A neutral Co-on-Pd antisite in Co3PdSi4 (R3) (32-atom cell) was studied in PBEsol, where its average nearest-neighbor outward relaxation at the defect site equals -0.057 Å and its largest host-atom relaxation distance equals 0.104 Å. Within r2SCAN, a neutral Si-on-Ge antisite in SiGeO4 (Pnc2) (24-atom cell) is found to have an average nearest-neighbor outward relaxation at the defect site of -0.067 Å and a largest host-atom relaxation distance of 0.081 Å. A neutral missing Re atom in TaRe (No. 65) (supercell size: 32 atoms) was studied in LDA, where its average nearest-neighbor outward relaxation at the defect site equals -0.013 Å and its largest host-atom relaxation distance equals 0.048 Å. Within PBEsol, a neutral Sn vacancy in SnGe6C (P3m1) (32-atom cell) is found to have an average nearest-neighbor outward relaxation at the defect site of 0.369 Å and a largest host-atom relaxation distance of 0.580 Å. Within r2SCAN, a neutral missing Ga atom in A15 Nb3Ga (supercell size: 32 atoms) is found to have an average nearest-neighbor outward relaxation at the defect site of -0.015 Å and a largest host-atom relaxation distance of 0.143 Å. Neutral S on the Se site in ZrSSe (No. 156) (supercell size: 27 atoms) was studied in r2SCAN+D3(BJ), where its average nearest-neighbor outward relaxation at the defect site equals -0.022 Å and its largest host-atom relaxation distance equals 0.022 Å. A neutral P-on-Al antisite in InAlPSb (P3m1) (36-atom cell) was studied in r2SCAN, where its average nearest-neighbor outward relaxation at the defect site equals 0.010 Å and its largest host-atom relaxation distance equals 0.052 Å. Within PBEsol, a neutral Si vacancy in willemite-II Si3N4 (I-43d) (28-atom cell) is found to have an average nearest-neighbor outward relaxation at the defect site of 0.121 Å and a largest host-atom relaxation distance of 0.158 Å. A neutral missing O atom in rutile tin dioxide (No. 136) (supercell size: 24 atoms) was studied in PBEsol, where its average nearest-neighbor outward relaxation at the defect site equals -0.060 Å and its largest host-atom relaxation distance equals 0.076 Å. Neutral Al on the As site (site 5 of 5) in In5AlPAs5 (No. 1) (supercell size: 24 atoms) was studied in PBEsol, where its average nearest-neighbor outward relaxation at the defect site equals 0.026 Å and its largest host-atom relaxation distance equals 0.082 Å. A neutral N vacancy (site 3 of 6) in In2GaN3 (P3m1) (36-atom cell) was studied in PBE, where its average nearest-neighbor outward relaxation at the defect site equals 0.051 Å and its largest host-atom relaxation distance equals 0.328 Å. Within PBE, a neutral O vacancy (site 1 of 6) in MgZnO2 (Amm2) (24-atom cell) is found to have an average nearest-neighbor outward relaxation at the defect site of -0.062 Å and a largest host-atom relaxation distance of 0.428 Å.